DFT results

When the cesium indium bismuth iodide Cs2InBiI6 in Fm-3m is calculated with LDA, the E_f is -1.20 eV atom⁻¹. When B3 C1 Ga4 Zr8 in R-3m is calculated with r2SCAN+SOC (remark: doubtful: it includes the strain energy of another functional's geometry), the E_f is -0.62 eV atom⁻¹. When intermetallic La2Y2Zn3Ga in R3m is calculated with rVV10 (remark: doubtful: it includes the strain energy of another functional's geometry), the E_f is -0.40 eV atom⁻¹. When the indium aluminum sulfide InAlS2 in P-1 is calculated with r2SCAN-L, the E_f is -0.96 eV atom⁻¹.